When KTaO3 (cubic, Pm-3m) is measured, the density is 7.015 g/cm³ (single crystal).
Task: estimate the r2SCAN meta-GGA result for KTaO3 (potassium metatantalate) (R-3, #148).
Answer: ρ_calc 5.853 g/cm3, mean NN distance 2.075 Å, lattice constant a 5.440 Å, lattice constant c 17.81 Å and minimum distance from Ta to any other atom 1.933 Å

Task: estimate the r2SCAN meta-GGA result for Pb5HgSe4Te2 (P-6m2).
Answer: ρ_calc 6.719 g/cm3, mean NN distance 2.974 Å, lattice constant a 5.288 Å, lattice constant c 18.44 Å and average distance from the Pb site to its 4 nearest neighbors 3.039 Å

Task: estimate the r2SCAN meta-GGA result for CrMoTa4Ti4 (P-1, #2).
Answer: ρ_calc 10.60 g/cm3, mean NN distance 2.654 Å, lattice constant a 5.365 Å, cell length b 5.369 Å, lattice constant c 6.332 Å and average distance from Mo to its 8 nearest neighbors 2.684 Å

Q: What does r2SCAN meta-GGA give for NbSi2Ta2Zr (Cm, #8)?
A: The ρ_calc is 9.920 g/cm3, the mean NN distance is 2.636 Å, the lattice constant a is 8.792 Å, the cell length b is 5.131 Å, the lattice constant c is 6.265 Å and the lattice parameter β (conventional cell) is 134.5 degrees.

Task: estimate the r2SCAN meta-GGA result for AlAs2Ga4P3 (R3m, #160).
Answer: ρ_calc 4.281 g/cm3, mean NN distance 2.381 Å, lattice constant a 3.920 Å, lattice constant c 47.97 Å and average distance from the Ga site to its 4 nearest neighbors 2.405 Å

Experiment gives RbN3 (I4/mcm) a density of 2.788 g/cm³ (293 K) and a = 6.36 Å (tetragonal).
Q: What does r2SCAN meta-GGA give for α-rubidium azide?
A: The ρ_calc is 2.840 g/cm3, the mean NN distance is 1.657 Å, the lattice constant a is 6.313 Å, the lattice constant c is 7.480 Å and the average distance from the Rb site to its 8 nearest neighbors is 3.097 Å.

Q: What does r2SCAN meta-GGA give for Al3Ir5 (Cmmm, #65)?
A: The ρ_calc is 15.61 g/cm3, the mean NN distance is 2.591 Å, the lattice constant a is 6.859 Å, the cell length b is 8.097 Å, the lattice constant c is 3.991 Å and the mean first-shell distance at the Ir site is 2.724 Å.

Q: What does r2SCAN meta-GGA give for antiperovskite OPbSr3 (-2% biaxial strain in the (110) plane)?
A: The ρ_calc is 6.037 g/cm3, the mean NN distance is 2.757 Å, the distance from lead to the closest atom in its first coordination shell is 3.581 Å, the maximum distance from Pb to its first-shell neighbors is 3.686 Å and the (110) out-of-plane strain is 0.894 %.